Simulation summary

| Compound | Space group | Case | Method | Remark | Result |
|---|---|---|---|---|---|
| ordered NbMoSe2.5Te1.5 | Pm, monoclinic | [001] axis strained uniaxially by +1.6% | r2SCAN+rVV10 | doubtful: the cell may not be fully relaxed | N(E) within ~0.4 eV of EF 0.391 states/eV per atom; ΔE vs. the undeformed cell 2.060 meV atom⁻¹; uniaxial stress (tension positive) 0.494 GPa |
| Sb2Te3 | - | two-dimensional structure | hybrid DFT (HSE06) | - | computed direct band gap 1.244 eV |